Computed values

| compound | symmetry | lab value | method | remark | E_f [eV per atom] |
|---|---|---|---|---|---|
| B1 HfN | - | formation enthalpy -88.2 kcal/mol, or -1.91 eV/atom (B1, 298 K) | PW91 | - | -1.8 |
| AgTaP2 (silver tantalum phosphide) | R-3m | - | DFT (PBEsol) | - | -0.2 |
| La2PtO4 (lanthanum platinum oxide) | I4/mmm | - | DFT (PBEsol) | - | -2.3 |
| BaFe2HfO6 (barium iron hafnium oxide) | P4/mmm | - | r2SCAN meta-GGA | doubtful: it includes the strain energy of another functional's geometry | -2.2 |
| La2Au4GaSb (lanthanum gold gallium antimonide) | R-3m | - | PW91 | doubtful: it includes the strain energy of another functional's geometry | -0.6 |
| As2SeTe2 | R-3m | - | PBE+D3 | doubtful: it includes the strain energy of another functional's geometry | -0.2 |
| Hf5CN4 | R-3m | - | PET-OMat-S (machine-learned potential) | - | -1.7 |
| Hf2Si2PI | P4mm | - | AM05 | doubtful: it includes the strain energy of another functional's geometry | -0.7 |
| NaInF4 | R-3m | - | SCAN | - | -2.9 |
| Al6P5As | P3m1 | - | SevenNet-0 (machine-learned potential) | - | -0.6 |
| SnGe2O6 | C222 | - | DFT-LDA | doubtful: it includes the strain energy of another functional's geometry | -1.7 |
| Al2AsSb | R3m | - | PBEsol+D3(BJ) | - | -0.2 |
| Mg3Al2O6 (magnesium aluminum oxide) | R3m | - | PBE+D3 | - | -2.8 |
| Ta5VN6 (tantalum vanadium nitride) | P-62m | - | rSCAN | doubtful: it includes the strain energy of another functional's geometry | -1.4 |
| CoPtSi4 (cobalt platinum silicide) | R-3m | - | DFT-LDA | doubtful: it includes the strain energy of another functional's geometry | -0.6 |
| Ho3Mn2Te3Se4 | P63 | - | DFT (PBE) | - | -1.4 |